formula; space group; case; functional; result
LuV0.75Co0.25O3; Pnma; random alloy; r2SCAN+U; "mixing enthalpy ΔH_mix -27.1 meV atom⁻¹; enthalpic interaction parameter -0.724 eV per shared site; net spin magnetic moment per atom 0.37 Bohr magnetons per atom; calculated density 8.43 g/cm^3; volume expansion relative to Vegard's rule 1.6 %"
Gd₂TiRuO₇; #227; random mixed crystal; r2SCAN; "mixing enthalpy ΔH_mix 12.4 meV atom⁻¹; enthalpic interaction parameter 0.273 eV per shared site; calculated density 7.18 g/cm^3; volume expansion relative to Vegard's rule 0.1 %"
ZnVAlO₄; #141; random mixed crystal; r2SCAN+U; "mixing enthalpy ΔH_mix 15.0 meV atom⁻¹; enthalpic interaction parameter 0.210 eV per shared site; net spin magnetic moment per atom 0.00 Bohr magnetons per atom; calculated density 4.90 g/cm^3; volume expansion relative to Vegard's rule 0.3 %"
Gd₁.₅Y₁.₅GaO₆; #36; random mixed crystal; r2SCAN; "mixing enthalpy ΔH_mix 1.5 meV atom⁻¹; enthalpic interaction parameter 0.020 eV per shared site; calculated density 6.55 g/cm^3; volume expansion relative to Vegard's rule 0.0 %"
BaRu1.5Cr0.5As2; I4/mmm; random alloy; r2SCAN; "mixing enthalpy ΔH_mix 32.5 meV atom⁻¹; enthalpic interaction parameter 0.433 eV per shared site; calculated density 7.08 g/cm^3; volume expansion relative to Vegard's rule 0.1 %"
GaTe₁₋ₓSeₓ (x = 0.25); #194; random mixed crystal; r2SCAN+rVV10; "mixing enthalpy ΔH_mix 10.0 meV atom⁻¹; enthalpic interaction parameter 0.107 eV per shared site; calculated density 5.28 g/cm^3; volume expansion relative to Vegard's rule 0.7 %"
V0.75Al0.25B2; P6/mmm; random alloy; r2SCAN; "mixing enthalpy ΔH_mix 18.1 meV atom⁻¹; enthalpic interaction parameter 0.290 eV per shared site; calculated density 4.67 g/cm^3; volume expansion relative to Vegard's rule -0.6 %"
Cu₂Zn₀.₂₅Fe₀.₇₅SiS₄; #31; random mixed crystal; r2SCAN; "mixing enthalpy ΔH_mix -0.1 meV atom⁻¹; enthalpic interaction parameter -0.004 eV per shared site; calculated density 3.97 g/cm^3; volume expansion relative to Vegard's rule 0.0 %"
HfₓY₁₋ₓIrGe (x = 0.25); #62; random mixed crystal; r2SCAN; "mixing enthalpy ΔH_mix 13.8 meV atom⁻¹; enthalpic interaction parameter 0.220 eV per shared site; calculated density 11.51 g/cm^3; volume expansion relative to Vegard's rule 0.0 %"
SrVₓRu₁₋ₓO₃ (x = 0.75); #221; random mixed crystal; r2SCAN+U; "mixing enthalpy ΔH_mix -13.5 meV atom⁻¹; enthalpic interaction parameter -0.361 eV per shared site; net spin magnetic moment per atom 0.17 Bohr magnetons per atom; calculated density 5.69 g/cm^3; volume expansion relative to Vegard's rule 0.5 %"
Hg0.743Mg0.257Te; F-43m; random alloy; r2SCAN+rVV10; "mixing enthalpy ΔH_mix 9.5 meV atom⁻¹; enthalpic interaction parameter 0.099 eV per shared site; calculated density 6.83 g/cm^3; volume expansion relative to Vegard's rule 0.0 %"
Ir₁₋ₓAgₓ (x = 0.254); #225; random mixed crystal; r2SCAN; "mixing enthalpy ΔH_mix 284.4 meV atom⁻¹; enthalpic interaction parameter 1.501 eV per shared site; calculated density 19.08 g/cm^3; volume expansion relative to Vegard's rule -0.6 %"
VₓNi₁₋ₓB (x = 0.733); #63; random mixed crystal; r2SCAN; "mixing enthalpy ΔH_mix 91.7 meV atom⁻¹; enthalpic interaction parameter 0.937 eV per shared site; calculated density 6.04 g/cm^3; volume expansion relative to Vegard's rule 1.1 %"
SrZrₓSn₁₋ₓO₃ (x = 0.375); #62; random mixed crystal; r2SCAN; "mixing enthalpy ΔH_mix -7.7 meV atom⁻¹; enthalpic interaction parameter -0.163 eV per shared site; calculated density 6.00 g/cm^3; volume expansion relative to Vegard's rule 0.1 %"
CoSnTa; I4/mcm; random alloy; r2SCAN; "mixing enthalpy ΔH_mix 61.8 meV atom⁻¹; enthalpic interaction parameter 0.371 eV per shared site; calculated density 12.11 g/cm^3; volume expansion relative to Vegard's rule -1.7 %"
CaₓMg₁₋ₓO (x = 0.754); #225; random mixed crystal; r2SCAN; "mixing enthalpy ΔH_mix 75.4 meV atom⁻¹; enthalpic interaction parameter 0.813 eV per shared site; calculated density 3.40 g/cm^3; volume expansion relative to Vegard's rule 1.5 %"